With r2SCAN meta-GGA, we obtain for LaNiGa2 (R-3m) a D(E_F) of 0.60 per eV per atom.
Calculations on orthorhombic ZrSnF6 (#67) with r2SCAN+rVV10 shifted to the HSE06 gap yield a refractive index in the long-wavelength limit of 1.73, an electronic dielectric constant of 3.01, a refractive index at a wavelength of 589 nm of 1.76, a double refraction at long wavelengths of 0.043, a double refraction for 589 nm light of 0.049 and a reciprocal dispersive power of 35.
Calculations on trigonal CsTlUCl6 (#163) with r2SCAN+U yield a μ_U of 1.89 Bohr magnetons.
With r2SCAN meta-GGA, we obtain for tetragonal CaRh2Cu4 (#139) a normalized volume derivative of the magnetic moment, (V/M)(dM/dV) of 1.70 and a bulk modulus −V(∂P/∂V) of 138 GPa.